Simulation summary

MnHgSe2 (Cm) was studied in DFT-PBE, where its maximum spin magnetic moment on a single atom equals 4.103 μ_B.